First-principles data

[r2SCAN ΔSCF on r2SCAN+rVV10 geometries] α-cristobalite SiO2(101) with 2.4 OSiMe3 and 2.4 OH per nm², O atom (in a molecule with no bond to the surface; bonded to P; accepting an H bond from O) of intact adsorbed BuPO3H2, coverage 0.61 per nm² (remark: its lab check passed, but had no case like this; one of several forms of this termination): O 1s BE (vs. E_vac of the adsorbate-free surface, one-point calibration to experiment) = 535.84 eV, oxygen 1s core-electron binding energy shift (ΔCEBE) from the same level in the substrate = -1.43 eV, initial-state term of ΔE_B(O 1s) relative to the substrate line = -1.13 eV, final-state (screening) contribution to the O 1s binding energy shift from the substrate line = -0.30 eV